Calculated properties

intermetallic TiTaNb3 (C2/m, No. 12) by r2SCAN -> plasma frequency 5.03 eV, rms Fermi velocity 3.51 ×10⁵ m/s, resistivity times mean free path 7.54 ×10⁻¹⁶ Ω m², lowest plasma frequency 4.40 eV, highest plasma frequency 5.76 eV, resistivity times mean free path along best axis 6.11 ×10⁻¹⁶ Ω m²
N2 Sb1 Sn1 Zr4 (P-6m2, No. 187) by r2SCAN -> plasma frequency 4.71 eV, rms Fermi velocity 5.32 ×10⁵ m/s, resistivity times mean free path 13.7 ×10⁻¹⁶ Ω m², lowest plasma frequency 3.24 eV, highest plasma frequency 5.30 eV, resistivity times mean free path along best axis 10.7 ×10⁻¹⁶ Ω m²